r2SCAN with HSE06 band edges predicts that interstitial As in rutile O₂Sn [P4₂/mnm, tetragonal] (at the chemical-potential limit giving the lowest formation energy, Δμ(As) = 0 eV (elemental reference)) (remark: a lower state may be missing; an unsure finite-size correction; not checked against measurements) has a formation energy with Fermi level at valence band top (charge +5) of -5.33 eV and a formation energy with Fermi level at valence band top (charge +4) of -3.46 eV.
HSE06 hybrid DFT gives a P atom occupying an O lattice site in α-quartz GeO₂ (μ_i = μ_i(pure element) for every species) (remark: not checked against measurements) a formation energy with Fermi level at valence band top (charge -1) of 9.25 eV.
r2SCAN with HSE06 band edges gives an O atom occupying a Si lattice site in β-MoSi₂ (under the most favourable growth conditions for the dopant, Δμ_O = -4.29 eV and Δμ_Si = -0.49 eV relative to the elemental phases) (remark: an unsure finite-size correction; not checked against measurements) a formation energy with Fermi level at valence band top (charge -2) of 4.22 eV and a formation energy with Fermi level at valence band top (charge -4) of 4.54 eV.
r2SCAN+rVV10 with HSE06 band edges predicts that interstitial Al in As₂Se₃ [C2/m, monoclinic] (at the chemical-potential limit giving the lowest formation energy, Δμ(Al) = -2.17 eV (elemental reference)) (remark: a lower state may be missing; not checked against measurements) has a formation energy with Fermi level at valence band top (charge +3) of 0.29 eV, a formation energy with Fermi level at valence band top (charge +1) of 0.67 eV and a formation energy with Fermi level in mid gap of 1.20 eV.
r2SCAN with HSE06 band edges gives a Sb atom occupying a Zn lattice site in zinc blende SeZn [F-43m, cubic] (under the most favourable growth conditions for the dopant, Δμ_Sb = 0 eV and Δμ_Zn = -1.23 eV relative to the elemental phases) (remark: the defect may not keep this charge in a larger cell; an unsure finite-size correction; not checked against measurements) a formation energy with Fermi level at valence band top (charge +3) of 0.24 eV.
r2SCAN+rVV10 with HSE06 band edges predicts that interstitial Ru in zinc-blende InP [F-43m] (in the growth that favours it most, with chemical potentials relative to the elements of -0.78 eV for Ru) (remark: a lower state may be missing; the defect may not keep this charge in a larger cell; an unsure finite-size correction; not checked against measurements) has a formation energy with Fermi level at valence band top (charge +3) of 2.96 eV.
r2SCAN with HSE06 band edges predicts that interstitial Fe in C [Fd-3m, cubic] (at the chemical-potential limit giving the lowest formation energy, Δμ(Fe) = 0 eV (elemental reference)) (remark: a lower state may be missing; not checked against measurements) has a formation energy with Fermi level at valence band top (charge +1) of 13.36 eV, a formation energy with Fermi level at valence band top (charge 0) of 15.06 eV, a formation energy with Fermi level at valence band top (charge -1) of 18.57 eV, a formation energy with Fermi level at valence band top (charge -2) of 23.40 eV and a formation energy with Fermi level in mid gap of 15.06 eV.
r2SCAN with HSE06 band edges + a polaron self-interaction correction gives a K atom occupying a Zr lattice site in monoclinic O₂Zr (under the most favourable growth conditions for the dopant, Δμ_K = -2.17 eV and Δμ_Zr = -9.04 eV relative to the elemental phases) (remark: not checked against measurements) a formation energy with Fermi level at valence band top (charge -2) of 8.50 eV.
r2SCAN with HSE06 band edges gives a Bi atom occupying a Si lattice site in α-quartz O₂Si [P3₂21, trigonal] (under the most favourable growth conditions for the dopant, Δμ_Bi = -1.9 eV and Δμ_Si = -6.86 eV relative to the elemental phases) (remark: not converged with the cell's size; not checked against measurements) a formation energy with Fermi level at valence band top (charge +1) of 1.29 eV, a formation energy with Fermi level at valence band top (charge -1) of 6.59 eV, a formation energy with Fermi level at valence band top (charge -2) of 14.45 eV and a formation energy with Fermi level in mid gap of 2.69 eV.
r2SCAN with HSE06 band edges gives interstitial As in GeSi3 [P-4m2] (an ordered alloy, in the growth that favours it most, with chemical potentials relative to the elements of -0.24 eV for As) (remark: a lower state may be missing; not checked against measurements) a formation energy with Fermi level at valence band top (charge +1) of 3.62 eV, a formation energy with Fermi level at valence band top (charge 0) of 4.07 eV, a formation energy with Fermi level at valence band top (charge -1) of 4.67 eV and a formation energy with Fermi level in mid gap of 4.07 eV.
r2SCAN+rVV10 with HSE06 band edges gives interstitial H in alpha-As₂Te₃ (at the chemical-potential limit giving the lowest formation energy, Δμ(H) = -0.71 eV (elemental reference)) (remark: a lower state may be missing; not checked against measurements) a formation energy with Fermi level at valence band top (charge +1) of 1.06 eV, a formation energy with Fermi level at valence band top (charge 0) of 1.72 eV, a formation energy with Fermi level at valence band top (charge -1) of 1.97 eV and a formation energy with Fermi level in mid gap of 1.44 eV.
r2SCAN with HSE06 band edges gives interstitial Cr in tetragonal PbTiO3 [P4mm] (in the growth that favours it most, with chemical potentials relative to the elements of -2.1 eV for Cr) (remark: a lower state may be missing; the defect may not keep this charge in a larger cell; an unsure finite-size correction; not checked against measurements) a formation energy with Fermi level at valence band top (charge +6) of -2.20 eV.